At the r²SCAN on HSE06 geometries level, interstitial N in α-Al2O3 (R-3c) (charge 0, spin 1/2, about C1 symmetry, nucleus: O with 4 Al at 1.86 to 1.99 Å, 2.52 Å from the atom with the most spin) (remark: in a test radical the isotropic part was over 25% off the all-electron value) shows an a$_{iso}$(¹⁷O) of -4.87 MHz and a ¹⁷O anisotropic hfi parameter (A∥ − a)/2 of -2.09 MHz.
According to HSE, a fluorine–hydrogen defect pair (F$_\text{O}$–H$_\text{i}$) in alpha-quartz SiO$_2$ (charge +1, spin 1/2, about C1 symmetry, nucleus: O with 2 Si at 1.57 to 1.62 Å, 2.25 Å from the atom with the most spin) (remark: this charge is never the stable one) has an a$_{iso}$(¹⁷O) of -46.4 MHz, a ¹⁷O anisotropic hfi parameter (A∥ − a)/2 of -9.75 MHz, a nuclear quadrupole coupling constant of ¹⁷O of -5.84 MHz, an EFG asymmetry parameter η of 0.15, a N↑ − N↓ in the atom's Voronoi cell of 0.053 electrons and a spin-up minus spin-down s occupation in the atom's PAW sphere of 0.006 electrons.
At the DD-PBE0 on HSE06 geometries level, an oxygen–vacancy defect pair (O$_\text{N}$–V$_\text{N}$) in Si$_2$N$_2$O (Cmc2$_1$, orthorhombic) (charge +1, spin 1/2, about C1 symmetry, nucleus: O with 2 Si at 1.62 to 1.65 Å, 3.94 Å from the atom with the most spin) (remark: this charge is never the stable one) shows an a$_{iso}$(¹⁷O) of -30.1 MHz, a ¹⁷O anisotropic hfi parameter (A∥ − a)/2 of -2.86 MHz, a nuclear quadrupole coupling constant of ¹⁷O of -5.61 MHz and a N↑ − N↓ in the atom's Voronoi cell of 0.019 electrons.
According to PBEsol on HSE06 geometries, Fe on Zr's site in monoclinic ZrO2 (P21/c) (charge 0, spin 2, about C1 symmetry, nucleus: O with 1 Fe at 1.88 Å and 2 Zr at 2.10 Å, 1.88 Å from the atom with the most spin) (remark: the ground state is unsure) has an a$_{iso}$(¹⁷O) of -4.04 MHz, a ¹⁷O anisotropic hfi parameter (A∥ − a)/2 of 1.94 MHz, a nuclear quadrupole coupling constant of ¹⁷O of -4.45 MHz and a N↑ − N↓ in the atom's Voronoi cell of 0.062 electrons.
According to r²SCAN on HSE06 geometries, Al on Ti's site in rutile TiO2 (P42/mnm) (charge +1, spin 1, about Cs symmetry, nucleus: O with 1 Al at 1.95 Å and 2 Ti at 2.15 Å, with the most spin, mean of 2 alike) (remark: in a test radical the isotropic part was over 25% off the all-electron value) has an a$_{iso}$(¹⁷O) of -48.5 MHz and a ¹⁷O anisotropic hfi parameter (A∥ − a)/2 of -59.8 MHz.
At the r²SCAN on HSE06 geometries level, sulfur on the oxygen site in InGaZnO$_4$ (P2/m, monoclinic) (Ga and Zn ordered in rows, charge +1, spin 1/2, on the O site with 2 Ga and 2 Zn at a mean 2.03 Å, about Cs symmetry, nucleus: O with 1 Zn at 1.95 Å and 3 In at 2.17 to 2.18 Å, 2.94 Å from the atom with the most spin) (remark: this charge is never the stable one; in a test radical the isotropic part was over 25% off the all-electron value) shows an a$_{iso}$(¹⁷O) of -18.5 MHz and a ¹⁷O anisotropic hfi parameter (A∥ − a)/2 of -13.0 MHz.
At the PBEsol on HSE06 geometries level, a nitrogen–nitrogen defect pair (N$_\text{O}$–N$_\text{O}$) in β-Ga$_2$O$_3$ (C2/m, monoclinic) (charge +1, spin 1/2, on the O site with 3 Ga at a mean 1.87 Å and the O site with 3 Ga at a mean 1.87 Å, about C2h symmetry, nucleus: O with 3 Ga at 1.84 to 1.95 Å, 3.18 Å from the atom with the most spin, mean of 4 alike) (remark: this charge is never the stable one) shows an a$_{iso}$(¹⁷O) of -1.44 MHz, a ¹⁷O anisotropic hfi parameter (A∥ − a)/2 of -3.40 MHz, a nuclear quadrupole coupling constant of ¹⁷O of 5.24 MHz and a N↑ − N↓ in the atom's Voronoi cell of 0.020 electrons.
At the PBEsol on HSE06 geometries level, copper on the zinc site in wurtzite ZnO (charge +1, spin 1, about C1 symmetry, nucleus: O with 1 Cu at 1.91 Å and 3 Zn at 1.99 to 2.02 Å, 1.91 Å from the atom with the most spin) shows an a$_{iso}$(¹⁷O) of -3.96 MHz, a ¹⁷O anisotropic hfi parameter (A∥ − a)/2 of 4.82 MHz and a N↑ − N↓ in the atom's Voronoi cell of 0.119 electrons.
At the r²SCAN on HSE06 geometries level, a boron interstitial in monoclinic HfO$_2$ (P2$_1$/c, monoclinic) (charge +2, spin 1/2, about C1 symmetry, nucleus: O with 1 B at 1.48 Å and 3 Hf at 2.20 to 2.26 Å, 1.48 Å from the atom with the most spin) (remark: this charge is never the stable one; in a test radical the isotropic part was over 25% off the all-electron value) shows an a$_{iso}$(¹⁷O) of -20.4 MHz and a ¹⁷O anisotropic hfi parameter (A∥ − a)/2 of -6.06 MHz.
At the HSE level, magnesium on the tin site in tetragonal rutile SnO$_2$ (charge 0, spin 1, about C2v symmetry, nucleus: O with 2 Sn at 2.03 Å and 1 Mg at 2.07 Å, 2.89 Å from the atom with the most spin, mean of 2 alike) shows an a$_{iso}$(¹⁷O) of -3.88 MHz, a ¹⁷O anisotropic hfi parameter (A∥ − a)/2 of -2.61 MHz, a nuclear quadrupole coupling constant of ¹⁷O of 5.57 MHz, an EFG asymmetry parameter η of 0.64, a N↑ − N↓ in the atom's Voronoi cell of 0.040 electrons and a spin-up minus spin-down s occupation in the atom's PAW sphere of 0.001 electrons.
At the r²SCAN on HSE06 geometries level, gallium on the hafnium site in ordered Hf$_{0.5}$Zr$_{0.5}$O$_2$ (Pc, monoclinic) (polar orthorhombic phase, Hf and Zr in alternate (001) planes, charge +1, spin 1, about C1 symmetry, nucleus: O with 1 Hf at 2.05 Å and 2 Zr at 2.05 to 2.17 Å, 2.77 Å from the atom with the most spin) (remark: a lower, rearranged state exists; in a test radical the isotropic part was over 25% off the all-electron value) shows an a$_{iso}$(¹⁷O) of -5.10 MHz and a ¹⁷O anisotropic hfi parameter (A∥ − a)/2 of -3.90 MHz.
At the DD-PBE0 on HSE06 geometries level, a nitrogen–vacancy defect pair (N$_\text{O}$–V$_\text{O}$) in HfSiO$_4$ (I4$_1$/amd, tetragonal) (charge +2, spin 1/2, about Cs symmetry, nucleus: O with 1 Si at 1.63 Å and 2 Hf at 2.14 to 2.19 Å, 2.95 Å from the atom with the most spin, mean of 2 alike) shows an a$_{iso}$(¹⁷O) of -1.42 MHz, a ¹⁷O anisotropic hfi parameter (A∥ − a)/2 of -1.15 MHz and a N↑ − N↓ in the atom's Voronoi cell of 0.005 electrons.
According to HSE, an oxygen–hydrogen defect pair (O$_\text{N}$–H$_\text{i}$) in wurtzite AlN (charge +1, spin 1/2, about Cs symmetry, nucleus: O with 4 Al at 1.93 to 1.98 Å, part of the defect, 2.32 Å from the atom with the most spin) (remark: this charge is never the stable one) has an a$_{iso}$(¹⁷O) of -16.0 MHz, a ¹⁷O anisotropic hfi parameter (A∥ − a)/2 of -4.52 MHz, a nuclear quadrupole coupling constant of ¹⁷O of 0.30 MHz, an EFG asymmetry parameter η of 0.18, a N↑ − N↓ in the atom's Voronoi cell of 0.025 electrons and a spin-up minus spin-down s occupation in the atom's PAW sphere of 0.002 electrons.
At the HSE level, Cu on Ti's site in tetragonal SrTiO3 (I4/mcm) (charge -2, spin 1/2, about C1 symmetry, nucleus: O with 2 Ti at 1.93 to 2.03 Å and 2 Sr at 2.67 to 2.69 Å, 5.86 Å from the atom with the most spin) (remark: some of the distortion may be the host's own) shows an a$_{iso}$(¹⁷O) of -2.73 MHz, a ¹⁷O anisotropic hfi parameter (A∥ − a)/2 of -0.52 MHz, a nuclear quadrupole coupling constant of ¹⁷O of -1.20 MHz, an EFG asymmetry parameter η of 0.13, a N↑ − N↓ in the atom's Voronoi cell of 0.003 electrons and a N$_p$↑ − N$_p$↓ in the atom's PAW sphere of 0.002 electrons.